First-principles data

At the r2SCAN+U level, KLaCr2O8 (P21/c) shows a shear modulus of 22 GPa and a modulus of elasticity of 56 GPa.

According to PBEsol, B6Nb2Ti3 (Cmmm) has a shear modulus of 212 GPa and a modulus of elasticity of 498 GPa.

According to r2SCAN, CaNa2O7P2 (P-1) has a shear modulus of 28 GPa and a modulus of elasticity of 70 GPa.

At the PBEsol level, Hf5N2 (C2/c) shows a shear modulus of 91 GPa and a modulus of elasticity of 233 GPa.

According to r2SCAN, As3Mn4Rh2 (Amm2) has a shear modulus of 46 GPa and a modulus of elasticity of 122 GPa.

According to r2SCAN+rVV10, NSb3Sn2Zn2 (C2) has a shear modulus of 29 GPa and a modulus of elasticity of 75 GPa.

At the r2SCAN level, FeSi-type CoSi shows a shear modulus of 133 GPa and a modulus of elasticity of 337 GPa.

According to r2SCAN+rVV10, AuInBi (R-3m) has a shear modulus of 13 GPa and a modulus of elasticity of 35 GPa.